We ran HSE06+D3(BJ) on C7H3ClN2O2 (P-1) (under 4.5 GPa pressure) and found that its conduction-band effective mass is 3.45 m_0.

When Mg2Zn4Se5Te (Cm) ((100) in-plane biaxial strain of -1%) is calculated with r2SCAN meta-GGA, the conduction-band effective mass is 0.15 m_0.

When hexagonal BN is calculated with GFN1-xTB (tight binding), the conduction-band effective mass is 0.71 m_0.

We ran HSE06+D3 on gamma-GaSe (R3m) (+1.5% [11-20] uniaxial strain) and found that its conduction-band effective mass is 0.15 m_0. In experiments on unstrained GaSe (hexagonal, P63/mmc), the electron mass is 1.6 m_e (along c).

When TlCuTiSe3 (P21/m) is calculated with r2SCAN meta-GGA, the conduction-band effective mass is 1.15 m_0.

When Bi3SbS3 (P21/m) is calculated with r2SCAN meta-GGA, the conduction-band effective mass is 0.16 m_0.

We ran SCAN on AgNaIn2Se4 (I-42m) and found that its conduction-band effective mass is 0.13 m_0.

When C12O12Ru4S4 (I-43m) (under 1.5 GPa pressure) is calculated with optB88-vdW, the conduction-band effective mass is 3.23 m_0.

We ran SCAN on Pb4CaTe5 (R-3m) and found that its conduction-band effective mass is 0.18 m_0.

We ran DFT-LDA on Na2CdBr4 (Cmmm) (-0.75% [001] uniaxial strain) and found that its conduction-band effective mass is 0.32 m_0.

We ran HSE06 hybrid DFT on Pb4CdSe2Te3 (R3m) and found that its conduction-band effective mass is 0.54 m_0.

When wadsleyite-type Zn2SiO4 ((100) in-plane biaxial strain of -3.6%, no out-of-plane cell relaxation) is calculated with DFT (PBEsol), the conduction-band effective mass is 0.33 m_0.

When Zn5SeTe4 (Cm) (+1% uniaxial strain along [001]) is calculated with r2SCAN meta-GGA, the conduction-band effective mass is 0.11 m_0.

We ran HSE06 hybrid DFT on HgBH5 (C2/c) and found that its conduction-band effective mass is 0.37 m_0.

When La2STeH2 (P-3m1) is calculated with DFT (PBEsol), the conduction-band effective mass is 0.31 m_0.

We ran r2SCAN meta-GGA on C4H7I2NTe2 (Cc) (remark: doubtful) and found that its conduction-band effective mass is 2.61 m_0.

We ran DFT (PBEsol) on Li5HF4 (R-3m) ((0001) in-plane biaxial strain of +1.5%) and found that its conduction-band effective mass is 0.74 m_0.

When AgHg2AlS4 (I-42m) is calculated with mTASK, the conduction-band effective mass is 0.21 m_0.

When C11H13ClN2O (P-1) (+1% [100] uniaxial strain) is calculated with r2SCAN+D4 (remark: doubtful), the conduction-band effective mass is 5.14 m_0.

When C6H8N10O10 (P-1) (under 1.5 GPa pressure) is calculated with HISS, the conduction-band effective mass is 3.55 m_0.

When RbY2TlSe4 (P-6m2) is calculated with WC, the conduction-band effective mass is 0.68 m_0.

When CsAsCl6 (F-43m) is calculated with r2SCAN meta-GGA, the conduction-band effective mass is 0.78 m_0.

When B-Ta2O5 (-4.5% [100] uniaxial strain) is calculated with LAK, the conduction-band effective mass is 1.38 m_0.

When C6H6N2O4S (Cc) (+0.75% shear strain between [001] and [010]) is calculated with GLLB-SC (remark: doubtful), the conduction-band effective mass is 8.15 m_0.

When Cd2NiC10N4O8H14Cl4 (P-1) is calculated with r2SCAN meta-GGA (remark: doubtful), the conduction-band effective mass is 5.60 m_0.

We ran r2SCAN meta-GGA on MgHg2ZnTe4 (P-4m2) and found that its conduction-band effective mass is 0.07 m_0.

We ran r2SCAN meta-GGA on KAg2PCl6 (R3) (remark: doubtful: it relaxed to a cell whose proportions differ from the given one's by over 8%) and found that its conduction-band effective mass is 1.65 m_0.

We ran DFT-LDA on Mg2ZnBN3 (P63/mmc) and found that its conduction-band effective mass is 0.25 m_0.

When Al3InP4S12Se4 (P1) is calculated with HSE06 hybrid DFT, the conduction-band effective mass is 0.83 m_0.

We ran optB88-vdW on ordered Cs0.5K1.5S (P-4m2) and found that its conduction-band effective mass is 0.35 m_0.

We ran TASK on Xe (Im-3m) and found that its conduction-band effective mass is 0.47 m_0.

When ordered GeSe0.5Te0.5 (Pmn21) is calculated with vdW-DF3-opt1, the conduction-band effective mass is 0.34 m_0.